Calculated properties

formula  space group  case  functional  remark  result
yttrium scandium aluminum nitride (Y6ScAlN8)  P2/m  neutral vacant N site (Vac_{N}) (site 4 of 4), 32-atom cell, from the pure elements  GGA-PBEsol  -  defect formation energy 3.55 eV
barium vanadium oxide (Ba5V5O14)  P-3m1  Br atom occupying a vanadium lattice site (Br_{V}) (site 1 of 3), 1 in 5  r²SCAN  -  average nearest-neighbor distance at the 6-coordinate dopant site 3.568 Å; relative variation of the volume per atom 23.84 %
VNbCSn  P-6m2  -  GGA-PBEsol  -  mean atomic volume 14.3 Å3/atom
barium iron bismuth oxide (Ba2FeBiO6)  Fm-3m  -  r²SCAN  not the ground state  enthalpy of formation -2.08 eV atom⁻¹
europium palladium germanide (EuPdGe3)  I4mm  (100) face, 4.4 Å film  GGA-PBEsol  -  electronic DOS in a window of about ±0.2 eV centered on the Fermi energy 1.138 states/eV per atom; spin polarisation near the Fermi level 41.96 %; maximum spin magnetic moment on a single atom 6.760 μB
cadmium mercury selenide (Cd3HgSe4)  Pmc21  -  GGA-PBEsol  -  enthalpy of formation -0.47 eV atom⁻¹
Sr3ScTi2O9  P-3m1  N substituting for O (next to 2 Ti), 1 in 18  GGA-PBEsol  -  electronic DOS in a window of about ±0.4 eV centered on the Fermi energy 0.328 states/eV per atom
InGeS3  C2/m  -  r2SCAN+D3(BJ)  -  cell parameter a 12.34 Å; b-axis lattice constant 3.627 Å; unit-cell edge length c 10.11 Å; ρ 4.163 g/cm^3; mean distance to the closest neighbouring atom 2.313 Å; lattice parameter β (conventional cell) 90.76 deg